First-principles data

Formula  Space group  System  Method  Remark  Result
orthorhombic V2Zn3O8  Cmce  Ti dopant on a Zn site (site 2 of 2), substitution level 1/6  DFT (r2SCAN)  -  total spin moment ms of the cell 2 μB; max. atomic spin moment ms 0.648 μB
SiBiTe3  -  neutral Si-on-Bi antisite in a sheet, 30-atom cell  r²SCAN+D4  doubtful  total spin moment ms of the cell 0.500 μB; max. atomic spin moment ms 0.100 μB
Mg3Zn5O8  Fmm2  Au substituting for Mg (site 2 of 2), 1 in 6  TASK  -  total spin moment ms of the cell 0.998 μB; max. atomic spin moment ms 0.468 μB
rhombohedral InLi2NaF6  R3  neutral missing Li atom (site 2 of 2), simulation box of 40 atoms  DFT (r2SCAN)  -  total spin moment ms of the cell 1 μB; max. atomic spin moment ms 0.089 μB
orthorhombic CrCoMgS4  Imma  Nb dopant on a Cr site, substitution level 1/4  DFT (r2SCAN)  -  total spin moment ms of the cell 11 μB; max. atomic spin moment ms 2.915 μB
monoclinic CdCu2GeS3Te  Cm  Mn dopant on a Cu site, substitution level 1/8  DFT-PBEsol  doubtful: the moment doesn't fit the electron count, so bands are partly filled on this k-mesh  total spin moment ms of the cell 4.148 μB; max. atomic spin moment ms 3.627 μB
tetragonal BiCu2YO2Se2  P4mm  Ti dopant on an Y site, substitution level 1/4  PBEsol+SOC  doubtful: the moment doesn't fit the electron count, so bands are partly filled on this k-mesh  total spin moment ms of the cell 0.842 μB; max. atomic spin moment ms 0.668 μB; largest magnitude of the atomic orbital moment μL 0.003 μB
Ga2AlP3  Pm  neutral Ga vacancy (site 4 of 4), 24-atom cell  mBEEF  doubtful: the moment doesn't fit the electron count, so bands are partly filled on this k-mesh  total spin moment ms of the cell 1.469 μB; max. atomic spin moment ms 0.182 μB
tavorite FeLiSO4F  -  neutral missing S atom, simulation box of 32 atoms  WC  doubtful: a reported test of magnetic order or of stability may not show what is said of it  total spin moment ms of the cell 0.000 μB; max. atomic spin moment ms 3.839 μB
monoclinic CrAgO3F  C2/m  N dopant on an O site (1-fold site), 16.7% N-doped  optB88-vdW  -  total spin moment ms of the cell 1 μB; max. atomic spin moment ms 0.354 μB
KSn2I5  Fmmm  Al substituting for Sn, 1 in 8  DFT-PBEsol  -  total spin moment ms of the cell 1 μB; max. atomic spin moment ms 0.335 μB
monoclinic Al6As5Sb  Pm  neutral missing Al atom (site 2 of 6), simulation box of 24 atoms  r²SCAN+D3(BJ)  doubtful  total spin moment ms of the cell 0.478 μB; max. atomic spin moment ms 0.041 μB